Compound	Space group	Method	Elongation of the equilibrium crystal shape	Flatness of the equilibrium crystal shape	Wulff area ratio A_{hkl}/A_total for the dominant form [%]	Weighted surface energy of the Wulff shape [J/m²]	E_f of a 5 nm nanoparticle [eV atom⁻¹]	Sphericity (Wulff construction)
trigonal HfTeSe	No. 156	rev-vdW-DF2	1	3.48	57	0.35	-0.969	0.73
orthorhombic distrontium copper trioxide (Sr₂CuO₃)	No. 71	r2SCAN+rVV10	1.05	1.18	37	1.027	-2.250	0.87